Simulation summary

When SrNi3S3 (P63/m) is calculated with r2SCAN+rVV10, the D_calc is 5.19 g/cm3, the E_hull (compound itself excluded from the hull) is 116 meV per atom, the crystal binding energy relative to isolated atoms is 4.61 eV per atom and the DOS at the Fermi level is 0.34 per eV per atom.

When MgZnTeSe (R3m) is calculated with r2SCAN+rVV10, the D_calc is 4.50 g/cm3, the E_hull (compound itself excluded from the hull) is 38 meV per atom and the crystal binding energy relative to isolated atoms is 3.14 eV per atom.

When BeSiP2 (I-42d) is calculated with DFT-r2SCAN, the D_calc is 2.46 g/cm3, the E_hull (compound itself excluded from the hull) is -153 meV per atom and the crystal binding energy relative to isolated atoms is 4.27 eV per atom.

We ran DFT-r2SCAN on monoclinic Y2O3 (C2/m) and found that its D_calc is 5.45 g/cm3, its E_hull (compound itself excluded from the hull) is 34 meV per atom and its crystal binding energy relative to isolated atoms is 7.19 eV per atom. As measured, Y2O3 (C2/m) has a density of 5.41 g/cm³ (monoclinic, theoretical (X-ray) density). As measured, Y2O3 (Ia-3) has a cohesive energy of 7.257 eV per atom (heats of formation).

When Dy2Hg3 (P21/m) is calculated with DFT-r2SCAN, the D_calc is 12.57 g/cm3, the E_hull (compound itself excluded from the hull) is 52 meV per atom and the DOS at the Fermi level is 0.41 per eV per atom.

When Mg2Ge3O8 (P63mc) is calculated with DFT-r2SCAN, the D_calc is 4.91 g/cm3, the E_hull (compound itself excluded from the hull) is 55 meV per atom and the crystal binding energy relative to isolated atoms is 5.08 eV per atom.

When RuIr4 (I4/m) is calculated with DFT-r2SCAN, the D_calc is 20.56 g/cm3, the E_hull (compound itself excluded from the hull) is 8 meV per atom, the crystal binding energy relative to isolated atoms is 6.99 eV per atom and the DOS at the Fermi level is 0.83 per eV per atom.

We ran rev-vdW-DF2 on Th2N2Te (I4/mmm) and found that its D_calc is 9.44 g/cm3 and its E_hull (compound itself excluded from the hull) is -323 meV per atom. Experiment gives it a density of 9.44 g/cm³ (U2N2Sb type, X-ray density, X-ray diffraction).

We ran r2SCAN+U+rVV10 on Sc2TiO5 (Cmc21) and found that its D_calc is 3.64 g/cm3 and its E_hull (compound itself excluded from the hull) is 7 meV per atom.

When ScIn3S6 (I41/amd) is calculated with DFT-r2SCAN, the D_calc is 4.07 g/cm3, the E_hull (compound itself excluded from the hull) is 24 meV per atom and the crystal binding energy relative to isolated atoms is 4.00 eV per atom.

When Sr2Ni5Zn5 (Cmmm) is calculated with DFT-r2SCAN, the D_calc is 6.94 g/cm3, the E_hull (compound itself excluded from the hull) is 43 meV per atom, the crystal binding energy relative to isolated atoms is 3.03 eV per atom and the DOS at the Fermi level is 0.45 per eV per atom.

When ScInTe2 (R-3m) is calculated with r2SCAN+rVV10, the D_calc is 5.72 g/cm3, the E_hull (compound itself excluded from the hull) is 21 meV per atom, the crystal binding energy relative to isolated atoms is 3.96 eV per atom and the DOS at the Fermi level is 0.13 per eV per atom.

When DyFe4Be (P6/mmm) is calculated with DFT-r2SCAN, the D_calc is 7.87 g/cm3, the E_hull (compound itself excluded from the hull) is 47 meV per atom and the DOS at the Fermi level is 0.61 per eV per atom.

When NdFe5Ga7 (Imm2) is calculated with DFT-r2SCAN, the D_calc is 7.79 g/cm3, the E_hull (compound itself excluded from the hull) is 25 meV per atom and the DOS at the Fermi level is 0.45 per eV per atom.

When YMg2Cr3S8 (R-3m) is calculated with DFT-r2SCAN, the D_calc is 3.23 g/cm3, the E_hull (compound itself excluded from the hull) is 53 meV per atom and the crystal binding energy relative to isolated atoms is 4.41 eV per atom.

We ran r2SCAN+rVV10 on Tm13In2 (C2/m) and found that its D_calc is 9.53 g/cm3 and its DOS at the Fermi level is 0.95 per eV per atom.

We ran r2SCAN+rVV10 on In4Te3S2 (C2/m) and found that its D_calc is 6.00 g/cm3, its E_hull (compound itself excluded from the hull) is 68 meV per atom, its crystal binding energy relative to isolated atoms is 3.19 eV per atom and its DOS at the Fermi level is 0.22 per eV per atom.

We ran r2SCAN+rVV10 on Pd5Te2 (C2/m) and found that its D_calc is 10.81 g/cm3, its E_hull (compound itself excluded from the hull) is 27 meV per atom, its crystal binding energy relative to isolated atoms is 4.15 eV per atom and its DOS at the Fermi level is 0.51 per eV per atom.

We ran DFT-r2SCAN on Dion–Jacobson layered perovskite RbCa2Nb3O10 and found that its D_calc is 4.37 g/cm3, its E_hull (compound itself excluded from the hull) is 46 meV per atom and its crystal binding energy relative to isolated atoms is 6.30 eV per atom.

When Tl2SnAs2S6 (P-3) is calculated with r2SCAN+rVV10, the D_calc is 5.22 g/cm3, the E_hull (compound itself excluded from the hull) is -18 meV per atom and the crystal binding energy relative to isolated atoms is 3.36 eV per atom. Experiment gives Tl2SnAs2S6 (P-3) a density of 5.24 g/cm³ (erniggliite, X-ray density).

We ran DFT-r2SCAN on Zr2ZnN (Cmcm) and found that its D_calc is 6.97 g/cm3, its E_hull (compound itself excluded from the hull) is 27 meV per atom, its crystal binding energy relative to isolated atoms is 5.56 eV per atom and its DOS at the Fermi level is 0.48 per eV per atom.

We ran DFT-HSE06 on Nd3NSe3 (Pnma) and found that its D_calc is 6.35 g/cm3 and its E_hull (compound itself excluded from the hull) is -6 meV per atom.

We ran DFT-r2SCAN on ScMg3Au2 (Pmc21) and found that its D_calc is 7.18 g/cm3, its E_hull (compound itself excluded from the hull) is 10 meV per atom, its crystal binding energy relative to isolated atoms is 3.24 eV per atom and its DOS at the Fermi level is 0.51 per eV per atom.

When ZnSnN2 (P3m1) is calculated with DFT-r2SCAN, the D_calc is 7.23 g/cm3, the E_hull (compound itself excluded from the hull) is 132 meV per atom and the crystal binding energy relative to isolated atoms is 3.53 eV per atom.